Simulation summary

Cd1 Cu2 Ge1 S1 Se3 (Cm, no. 8); AMSET without the carriers' screening of phonons (r2SCAN's bands fitted to HSE06's, with spin-orbit coupling); electron mobility at 300 K (AMSET) 951 cm2/V·s; peak n-type thermoelectric power factor S²σ at 300 K from AMSET 6.2 μW/(cm K²); AMSET thermopower at n = 10¹⁹ cm⁻³ and T = 300 K -86 μV/K; peak dimensionless figure of merit for electron carriers at 300 K with an assumed phonon thermal conductivity κph 0.16; AMSET electron mobility along the second-best axis at 300 K 892 cm2/V·s; intrinsic electron–polar-phonon scattering rate at 300 K 13.6 per ps
Cr2 O5 P1 (C2/c, no. 15); Boltzmann equation in r2SCAN+U (remark: without scattering by spins); ratio of κph along the most conductive direction to that along the least conductive (300 K, Boltzmann equation, r²SCAN+U) 1.86; κ_lat along the lowest-conductivity axis (T = 300 K, BTE, r²SCAN+U) 5.03 W/mK; directionally averaged κL at 300 K (BTE, r2SCAN+U) 6.67 W/mK; average κ_lat (r2SCAN+U, 300 K, grain size 50 nm) 4.2 W/mK